Within DFT (LDA), C12Cl8N4Se2 (C2/m) (remark: doubtful: it includes the strain energy of another functional's geometry) is found to have a formation energy of 0.19 eV/atom.
Within MACE-MPA-0 (machine-learned potential), Mg2ZnSnSe4 (Pmm2) is found to have a formation energy of -0.78 eV/atom.
Within PET-OMat-S (machine-learned potential), Co1 Nb1 Sb3 Ta1 (I212121) is found to have a formation energy of -0.05 eV/atom.
ordered Ta0.25Nb0.75Au2 (Immm) was studied in hybrid DFT (HSE06) (remark: doubtful: it includes the strain energy of another functional's geometry), where its formation energy equals -0.12 eV/atom.
Within DFT (LDA), Pt2 Se10 Sn2 Ta1 (C2/m) (remark: doubtful: it includes the strain energy of another functional's geometry) is found to have a formation energy of -0.38 eV/atom.
Ag2 S4 Sn1 Zn1 (P2) was studied in PET-OMat-S (machine-learned potential), where its formation energy equals -0.30 eV/atom.
Within SevenNet-0 (machine-learned potential), Al5 Ga1 Ir6 (Cmmm) is found to have a formation energy of -0.86 eV/atom.
C3 V2 Zr2 (R3m) was studied in DFT (r2SCAN), where its formation energy equals -0.63 eV/atom.
Hg1 Pb2 Se5 Sn2 (Cm) was studied in SCAN+rVV10 (remark: doubtful: it includes the strain energy of another functional's geometry), where its formation energy equals -0.38 eV/atom.
Au4 Cu2 Li3 (C2/m) was studied in SOGGA (remark: doubtful: it includes the strain energy of another functional's geometry), where its formation energy equals -0.28 eV/atom.
Co2 Fe1 Ni9 (P4/mmm) was studied in DFT (LDA), where its formation energy equals -0.01 eV/atom.
Ge2 Se6 Te1 (P-31m) was studied in HSE06+D3(BJ) (remark: doubtful: it includes the strain energy of another functional's geometry), where its formation energy equals -0.09 eV/atom.